Compound & Space group & measured & Functional & Bulk modulus [GPa] \\
\hline
Ca5MgFe4(CO2)2(CO3)12 & P-1 & - & r2SCAN+U & 35 \\
Li7Mn9Rh7O32 & R3m & - & r2SCAN+U & 131 \\
CuCoVO$_4$ & Imma & - & r2SCAN+U+rVV10 & 156 \\
Na$_2$CoSn$_5$ & C2 & - & DFT (r2SCAN) & 38 \\
MnPdGa & P63/mmc & - & DFT (r2SCAN) & 131 \\
MgSc$_2$MoO$_6$ & R3 & - & DFT (r2SCAN) & 183 \\
Ca$_4$V$_3$O$_7$ & R$\bar{3}$m & - & r2SCAN+U & 144 \\
MnIr$_2$B$_2$ & P$\bar{3}$m1 & - & DFT (r2SCAN) & 207 \\
BaOs$_2$O$_6$ & P$\bar{3}$1m & - & DFT (r2SCAN) & 101 \\
CrNb$_8$VO$_7$ & P4/mmm & - & DFT (r2SCAN) & 228 \\
rock-salt LaSb & Fm$\bar{3}$m & bulk modulus 71.5 GPa & DFT (r2SCAN) & 55 \\
NaRaP & Pnma & - & DFT (r2SCAN) & 32 \\